Computed values

Compound, Symmetry, Case, Theory, Result
As₂CdO₆, No. 162, "(0001)-plane biaxial strain: +1.5%, cell clamped out of plane", PBEsol, mean NN distance 1.918 Å; shortest O–neighbor distance in the first coordination shell 1.866 Å; longest O–X distance (X = first-shell neighbor) 1.866 Å
PtTe₂, -, "sheet, +0.75% uniaxial strain along the shortest lattice vector", PBE, mean NN distance 2.715 Å; thickness d from the bottommost to the topmost atom 2.785 Å; shortest Te–neighbor distance in the first coordination shell 2.715 Å; longest Te–X distance (X = first-shell neighbor) 2.721 Å; in-plane transverse strain -0.209 %